HSE gives HfTiWSn (P4mm, tetragonal) a formation energy of -0.20 eV atom⁻¹.
r²SCAN gives NbVCo10 (C2/m, monoclinic) (remark: doubtful) a formation energy of 0.00 eV atom⁻¹.
SevenNet-l3i5 (machine-learned potential) gives wolframite InTaO4 (P2/c) a formation energy of -2.35 eV atom⁻¹.
SG4 predicts that La2Lu2S4TeSe (C2, monoclinic) has a formation energy of -1.85 eV atom⁻¹.
LDA predicts that KCu3SSe (P3m1, trigonal) has a formation energy of -0.43 eV atom⁻¹.
vdW-DF3-opt1 gives ZrWS4 (Cm, monoclinic) a formation energy of -1.17 eV atom⁻¹.
LAK predicts that HgTlAlSeTe3 (P1, triclinic) (remark: doubtful: it includes the strain energy of another functional's geometry) has a formation energy of -0.26 eV atom⁻¹.
rSCAN predicts that Ga2Sb (P6_3/mmc, hexagonal) has a formation energy of 0.16 eV atom⁻¹.
PET-MAD-S 1.6 (machine-learned potential) gives Zr6C (P-31m, trigonal) a formation energy of -0.26 eV atom⁻¹.
RPA@r²SCAN predicts that AgBSnO4 (I-4, tetragonal) has a formation energy of -1.62 eV atom⁻¹.
r²SCAN gives Mg3AgAl3Ge2 (P-62m, hexagonal) a formation energy of -0.15 eV atom⁻¹.
GGA-PBEsol gives Mg2PbHg3Se3Te3 (Cm) a formation energy of -0.48 eV atom⁻¹.